the reaction Cu(acac)2* → Cu(acac)* + acac* on Al-terminated θ-CuAl2(001) precovered with 2.7 C2H5 per nm², 1.83 nm² cell, acac: acetylacetonate / harmonic transition-state theory on rev-vdW-DF2 (remark: this method missed its lab check on clean surfaces' barriers; the surface itself rearranges; it may split as it lands; the saddle has no imaginary mode on a rigid slab; an earlier saddle may be higher; may be too fast, as any rise to the separated fragments isn't counted) / log10(k1/s⁻¹), forward step, T = 200 °C: 6.9 / log10(k1/s⁻¹), forward step, T = 300 °C: 7.9 / log10(k1/s⁻¹), forward step, T = 400 °C: 8.6
an O vacancy near the interface of monoclinic HfO2(001) on amorphous SiO2, 0.5 Å into the monoclinic HfO2 from interface 2, total charge 0, reaction: the O vacancy + H2 → 2 H on its cations / r2SCAN + transition-state theory with a kT/h prefactor (remark: one path at one site in one model; not checked against measurements) / log10 k_−1 (k_−1 in s⁻¹, reverse step, ZPE-corrected) at 125 °C: -19.8 / log10 k_−1 (k_−1 in s⁻¹, reverse step, ZPE-corrected) at 400 °C: -6.2